| formula | symmetry | case | functional | ionization energy [eV] |
|---|---|---|---|---|
| CoAuS$_2$ (01$\bar{1}$2) surface | R$\bar{3}$m | terminated by S over CoAu, from the bulk band edges | DFT-HSE06 | 5.91 |
| ordered CuGa$_{0.5}$Al$_{0.5}$Se$_2$ (1 1 0) surface | I$\bar{4}$ | terminated by CuGaSe$_2$ over CuAlSe$_2$, from the bulk band edges | DFT-r2SCAN | 5.16 |
| ordered Mg$_{0.5}$Hg$_{0.5}$Te (01$\bar{1}$8) surface | R3m | terminated by HgTe (out of MgHgTe$_2$) over MgHgTe$_2$, from the bulk band edges | DFT-HSE06 | 5.80 |
| BaMg$_2$P$_2$ (1 0 1) surface | I4/mmm | terminated by P over Mg, from the bulk band edges | DFT-HSE06 | 5.22 |
| BaSrNb4O12 | P4/mmm | (001) surface, ending in half a plane of BaO2 over Nb2O4, from the bulk band edges | DFT-HSE06 | 6.24 |
| antifluorite Mg$_2$C (3 3 1) surface | - | terminated by Mg over C, from the bulk band edges | DFT-HSE06 | 3.94 |
| BN (0 1 0) surface | Fmm2 | terminated by BN over BN, from the bulk band edges | r2SCAN+rVV10 | 5.85 |
| MgCdGe2P4 | I-4 | (110) surface, ending in P over MgGe, from the bulk band edges | DFT-r2SCAN | 5.40 |